Calculated properties

compound; space group; theory; result
C₆H₂₂Cl₄N₂Sn; P1̄, no. 2; r²SCAN+rVV10; "mean Bader charge (N) -1.12 e; mean Bader charge (H) 0.14 e; mean Bader charge (Sn) 1.83 e; mean Bader charge (C) 0.03 e; mean Bader charge (Cl) -0.72 e"
Rb3Al2Bi3; Cmcm; r²SCAN+rVV10; "mean Bader charge (Rb) 0.74 e; mean Bader charge (Al) 1.28 e; mean Bader charge (Bi) -1.59 e"
Pd₂CaSbH; Cmcm, no. 63; DFT (r2SCAN); "mean Bader charge (Ca) 1.46 e; mean Bader charge (Pd) -0.56 e; mean Bader charge (Sb) -0.02 e; mean Bader charge (H) -0.31 e"
Al₃Pt₄PdY₂; P4̄m2, no. 115; DFT (r2SCAN); "mean Bader charge (Y) 1.84 e; mean Bader charge (Pd) -0.66 e; mean Bader charge (Pt) -2.13 e; mean Bader charge (Al) 1.84 e"
Rb3(AsF6)Cl2; C2/m; DFT (r2SCAN); "mean Bader charge (Rb) 0.89 e; mean Bader charge (As) 3.26 e; mean Bader charge (Cl) -0.85 e; mean Bader charge (F) -0.71 e"
Y2IrTe; R3m; r²SCAN+rVV10; "mean Bader charge (Y) 1.73 e; mean Bader charge (Ir) -2.16 e; mean Bader charge (Te) -1.30 e"
β-Tl₂TeO₃; -; r²SCAN+rVV10; "mean Bader charge (Tl) 0.71 e; mean Bader charge (Te) 2.26 e; mean Bader charge (O) -1.23 e"
Ca2H3Br; P-3m1; DFT (r2SCAN); "mean Bader charge (Ca) 1.50 e; mean Bader charge (H) -0.72 e; mean Bader charge (Br) -0.82 e"
ZnNiSc; Pnma, no. 62; DFT (r2SCAN); "mean Bader charge (Sc) 1.54 e; mean Bader charge (Ni) -1.17 e; mean Bader charge (Zn) -0.36 e"
LaPd6Pt6; Immm; DFT (r2SCAN); "mean Bader charge (La) 1.79 e; mean Bader charge (Pd) 0.00 e; mean Bader charge (Pt) -0.30 e"
In₂Li₃; R3̄m, no. 166; DFT (r2SCAN); "mean Bader charge (Li) 0.85 e; mean Bader charge (In) -1.28 e"
Fe₄ScB; P6/mmm, no. 191; DFT (r2SCAN); "mean Bader charge (Sc) 1.59 e; mean Bader charge (Fe) -0.19 e; mean Bader charge (B) -0.82 e"